Calculated properties

LaNi2SnSi in I4mm, #107 / DFT (PBE) / electronic DOS in a window of about ±0.2 eV centered on the Fermi energy 0.778 states/eV per atom
TiWAl4 in Amm2, #38 / PW91 / electronic DOS in a window of about ±0.2 eV centered on the Fermi energy 0.445 states/eV per atom
AgMnP in P-62m, #189 / DFT (PBEsol) / electronic DOS in a window of about ±0.2 eV centered on the Fermi energy 0.827 states/eV per atom / spin polarization around the Fermi energy -41.97 % / largest atomic spin magnetic moment 3.441 Bohr magnetons
MnCo2Ni in Pmm2, #25 / DFT (PBEsol) / electronic DOS in a window of about ±0.2 eV centered on the Fermi energy 1.530 states/eV per atom / average Fermi velocity 1.794 10⁵ m/s / spin polarization around the Fermi energy 16.92 % / largest atomic spin magnetic moment 2.254 Bohr magnetons
IrAl2 in P4/mmm, #123 / DFT (PBEsol) / electronic DOS in a window of about ±0.2 eV centered on the Fermi energy 0.325 states/eV per atom / average Fermi velocity 8.399 10⁵ m/s
CoNi2Cu in P2/m, #10 / DFT (LDA) / electronic DOS in a window of about ±0.2 eV centered on the Fermi energy 1.356 states/eV per atom / average Fermi velocity 2.300 10⁵ m/s / spin polarization around the Fermi energy -69.57 % / largest atomic spin magnetic moment 1.574 Bohr magnetons
Ga3N2As in P3m1, #156 / rVV10 / electronic DOS in a window of about ±0.2 eV centered on the Fermi energy 0.130 states/eV per atom
BaVO3 in Pm-3m, #221 / PBE+U / electronic DOS in a window of about ±0.2 eV centered on the Fermi energy 0.323 states/eV per atom / spin polarization around the Fermi energy 100 % / largest atomic spin magnetic moment 1.188 Bohr magnetons
Ru2PtNi in P2/m, #10, external pressure of 3 GPa / DFT (r2SCAN) / electronic DOS in a window of about ±0.2 eV centered on the Fermi energy 1.441 states/eV per atom / average Fermi velocity 3.185 10⁵ m/s
Ba3Hf3Al2O2 in P-4m2, #115 / DFT (PBE) / electronic DOS in a window of about ±0.2 eV centered on the Fermi energy 0.531 states/eV per atom
HfTaTi2Si4 in Pmmm, #47 / WC / electronic DOS in a window of about ±0.2 eV centered on the Fermi energy 0.583 states/eV per atom
PtNi3GeSi3 in Pm, #6, uniaxially strained by +3% along [100] / DFT (PBE) / electronic DOS in a window of about ±0.2 eV centered on the Fermi energy 0.293 states/eV per atom
Sn2PbSi5 in Pm, #6, +1.2% biaxial strain parallel to (001) / DFT (PBEsol) / electronic DOS in a window of about ±0.2 eV centered on the Fermi energy 0.035 states/eV per atom
ZrTaTi2Si4 in Cmmm, #65 / DFT (LDA) / electronic DOS in a window of about ±0.2 eV centered on the Fermi energy 0.576 states/eV per atom
CoTiCu2 in Pmmm, on the lattice of CoNiCu2 / MS2 / electronic DOS in a window of about ±0.2 eV centered on the Fermi energy 0.633 states/eV per atom / average Fermi velocity 3.458 10⁵ m/s / spin polarization around the Fermi energy -11.78 % / largest atomic spin magnetic moment 1.221 Bohr magnetons
Cu5FBr4 in I4/mmm, #139, external pressure of 6 GPa / rVV10 / electronic DOS in a window of about ±0.2 eV centered on the Fermi energy 0.088 states/eV per atom
RuCuAl4 in P4/mmm / PW91 / electronic DOS in a window of about ±0.2 eV centered on the Fermi energy 0.351 states/eV per atom
SnGaGe2 in Pmm2, #25 / DFT (PBEsol) (remark: doubtful: the k-mesh, or the interpolation on it, may be too coarse) / electronic DOS in a window of about ±0.2 eV centered on the Fermi energy 0.389 states/eV per atom
Ti2AgIn in P4mm, #99, under uniaxial strain of +2% in the [100] direction, other dimensions fixed / DFT (LDA) / electronic DOS in a window of about ±0.2 eV centered on the Fermi energy 1.007 states/eV per atom / average Fermi velocity 2.591 10⁵ m/s / strain energy 2.239 meV per atom / uniaxial stress σ (positive in tension) 2.076 GPa
half-Heusler MgCuSb in F-43m, +1.5% biaxial strain in the (001) plane, other dimensions held / AM05 / electronic DOS in a window of about ±0.2 eV centered on the Fermi energy 0.149 states/eV per atom / strain energy 4.342 meV per atom / direction-averaged in-plane stress σ_ip (positive for tension) 2.166 GPa
SrSnPb2 in P4/mmm, #123 / DFT (LDA) (remark: doubtful) / electronic DOS in a window of about ±0.2 eV centered on the Fermi energy 0.411 states/eV per atom / average Fermi velocity 4.642 10⁵ m/s
ZrMoSi in P-62m, #189, external pressure of 3 GPa / optB88-vdW / electronic DOS in a window of about ±0.2 eV centered on the Fermi energy 1.051 states/eV per atom
NaI3 in I4/mmm, #139 / vdW-DF (remark: doubtful) / electronic DOS in a window of about ±0.2 eV centered on the Fermi energy 0.621 states/eV per atom
Zr6FeTe2 in P-62m, #189, [0001]–[11-20] shear strain: +2.25% / LAK / electronic DOS in a window of about ±0.2 eV centered on the Fermi energy 0.743 states/eV per atom